According to MACE-MPA-0 (machine-learned potential), MgPb in Pmma (+3% biaxial strain in (001), no Poisson relaxation) (remark: doubtful) has an energy difference ΔE with respect to the unstrained lattice of 11.21 meV per atom and an average in-plane normal stress (+ tensile, − compressive) of 2.118 GPa.